DFT results

## the aqueous oxidation of the Si-Si bond of Si(SiH3)(CH3)(OH)-SiH3 (a cluster model of silicon with carbon) by peracetic acid, 3 further explicit waters, etchant at 1 mol/L, multistep oxidation
PBE0-D3(BJ)/SMD//B3LYP-D4 results
remark: this method missed its lab check
Gibbs free energy barrier at 25 °C (largest rise from the reactants or any preceding minimum): 100.7 kJ mol⁻¹
log₁₀(k$_{TST}$/s⁻¹) per bond (25 °C, [etchant] = 1 M): -4.9

## hydrolytic cleavage of the silicon–carbon bond of the low-k organosilicate model compound SiF$_{3}$-CH$_{3}$ by H$_{3}$O⁺ in aqueous acid, associative attack at 1 molar etchant, with 6 more water molecules included explicitly
PBE0-D3(BJ)/SMD//B3LYP-D4 results
remark: this method missed its lab check; probably too high, as the hydronium must stay beside the bond
Gibbs free energy barrier at 25 °C (largest rise from the reactants or any preceding minimum): 153.1 kJ mol⁻¹
log₁₀(k$_{TST}$/s⁻¹) per bond (25 °C, [etchant] = 1 M): -14.0